{"formula": "Ag8Sn", "sg": "I4/mmm", "xc": "r2SCAN", "density of states within about 0.4 eV of the Fermi energy [states/eV per atom]": 0.261}